CaBiRuO6 in P-31c by r²SCAN and HSE06 -> band center of the strongest IR absorption 435 cm-1, integrated molar absorption coefficient of the strongest IR band 4428 km/mol, total integrated IR intensity 8810 km/mol, maximum polar LO phonon wavenumber 667 cm-1
rhombohedral YOCl, for T = 600 K by r²SCAN+rVV10 -> κ_L,a 9.0 W m-1 K-1, lattice contribution to the b-axis thermal conductivity 9.0 W m-1 K-1, κ_ph ∥ c 0.86 W m-1 K-1